Simulation summary

DFT (LDA) gives the (110) surface of tetragonal Sc4ZrAg in P4/mmm (9.0 Å thin film) a N(E) within ~0.2 eV of E_F of 1.744 states/eV per atom.

DFT (PBEsol) gives an Ag dopant on a Hg site (site 1 of 3) in wattersite CrHg5O6 (1/10 substitution) a ΔE_sub of 0.65 eV.

rVV10 gives monoclinic ordered SnPtS0.5Se3.5 in Cm a ΔE_f of -0.37 eV/atom.

DFT (r2SCAN) predicts that rhombohedral ordered Mg0.25Cd0.25Hg0.5Te in R3m has a computed largest spacing between adjacent energy levels near the Fermi level of 0.332 eV and a computed occupied-unoccupied gap of 0.332 eV.

DFT (PBEsol) predicts that the (10-10) surface of NbMn2 in P63/mmc (12.4 Å film) has a mean nearest-neighbor separation of 2.436 Å, a z_max − z_min of the slab's atomic positions of 10.72 Å and a smallest interatomic separation of 2.241 Å.

DFT (r2SCAN) predicts that orthorhombic AgCuIn2Sn2S8 in Imm2 has a computed largest spacing between adjacent energy levels near the Fermi level of 0.809 eV and a computed occupied-unoccupied gap of 0.809 eV.

PBEsol+DMFT predicts that the (010) surface of orthorhombic Zr2TiN in Immm (4.1 Å thin film) has a computed energy gap of 0.00 eV.

hybrid DFT (HSE06) predicts that a neutral vanadium vacancy defect in monoclinic Nb4VSi3 in C2/c (pure-element reservoirs, 32-atom supercell) (remark: doubtful: it includes the strain energy of another functional's geometry) has an energy of formation of 3.58 eV.

DFT (PBEsol) predicts that a Mn dopant on a Pd site (site 2 of 3) in orthorhombic Pd3Au2Cu3 in Pmmm (1/12 substitution) has a N(E) within ~0.4 eV of E_F of 0.470 states/eV per atom, a spin polarization P close to the Fermi level of -5.60 %, a net spin magnetization integrated over the cell of 4.72 Bohr magnetons and a highest spin moment of any atom of 3.967 Bohr magnetons.

rev-vdW-DF2 gives a free-standing 2D crystal of monoclinic Sb3AsSe6 in P21/m (N = 2 layers) an ionization energy of 4.91 eV.

DFT (PBEsol) predicts that HfNiSi2 in P21/m (remark: doubtful: the k-mesh, or the interpolation on it, may be too coarse) has a lattice parameter a of 3.617 Å and a unit-cell edge length b of 3.785 Å.

optB88-vdW predicts that orthorhombic Cs2AgAuBr2Cl4 in Fmmm has an average volume per atom of 29.9 Å³ per atom.

hybrid DFT (HSE06) gives a neutral Sb vacancy (site 3 of 3) in Al4PSb3 in R3m (32-atom cell, from the pure elements) (remark: doubtful: it includes the strain energy of another functional's geometry) an energy of formation of 3.96 eV.

DFT (r2SCAN) gives As substituting for In in TiAl3-type Pd3In in I4/mmm (1 in 8) a N(E) within ~0.4 eV of E_F of 0.399 states/eV per atom.

hybrid DFT (HSE06) predicts that monoclinic Mo12PtAg2Al in P2/m has a N(E) within ~0.4 eV of E_F of 0.591 states/eV per atom.

DFT (r2SCAN) predicts that Ca substituting for Cu in Cu2HgSnTe4 in I-42m (1 in 8) has a computed occupied-unoccupied gap of 0.000 eV.

DFT (PBEsol) gives a neutral Sn vacancy defect (site 2 of 6) in orthorhombic Si7GeSn6 in Imm2 (28-site supercell) a computed occupied-unoccupied gap of 0.000 eV.

hybrid DFT (HSE06) gives the (110) surface of tetragonal Co2CuAl3 in P4/mmm (4.0 Å thin film) a computed energy gap of 0.00 eV.

DFT (PBEsol) gives a vanadium dopant on a Hf site in tetragonal Hf2IrNi3Si4 in P-4m2 (1/8 substitution) a ΔE_sub of 2.17 eV.

DFT (r2SCAN) predicts that the (0001) surface of Ta4Nb3 in R-3m (13.2 Å film) has a vacuum work function of 3.92 eV.

MACE-MPA-0 (machine-learned potential) predicts that TiCrGa6 in P4/mmm has an average volume per atom of 15.4 Å³ per atom.

DFT (PBEsol) gives the (110) surface of tetragonal YSc4Pd5 in P4/mmm (7.0 Å thin film) a surface energy of 1.27 J m-2.

r2SCAN+SOC predicts that the (110) surface of tetragonal ordered Hf0.5Ti1.5Cu in P4mm (6.3 Å thin film) has a N(E) within ~0.2 eV of E_F of 1.395 states/eV per atom.

DFT (PBEsol) predicts that a F dopant on an O site (site 2 of 5) in GSO (gadolinium oxyorthosilicate) (1/20 substitution) has a lattice parameter a of 9.058 Å, a unit-cell edge length b of 7.283 Å, a lattice parameter c of 6.672 Å, a mean dopant–neighbour distance over the 4 closest atoms of 2.448 Å and a change in cell volume per atom of 2.491 %.